Task: estimate the DFT (r2SCAN) result for a neutral missing Ni atom (9-fold site) in Al1 Ni1 Sc1 [No. 157] (27-atom cell).
Answer: mean outward displacement of first-shell atoms from the defect site 0.038 Å and largest atomic shift in the host crystal 0.115 Å

Task: estimate the DFT (r2SCAN) result for neutral antisite Pt on the Pd sublattice (site 2 of 2) in Ba8 Pd3 Pt2 [No. 12] (26-atom cell).
Answer: mean outward displacement of first-shell atoms from the defect site -0.033 Å and largest atomic shift in the host crystal 0.035 Å

Q: What does DFT (PBEsol) give for a neutral Ni vacancy in Zr2Fe3Ni [P63/mmc] (36-atom cell) (remark: doubtful: a label or description may not fit the structure that was computed)?
A: The mean outward displacement of first-shell atoms from the defect site is -0.007 Å.

Task: estimate the DFT (r2SCAN) result for neutral antisite Rh on the vanadium sublattice in Hf2 Rh1 V3 [No. 166] (24-atom cell).
Answer: mean outward displacement of first-shell atoms from the defect site 0.015 Å and largest atomic shift in the host crystal 0.065 Å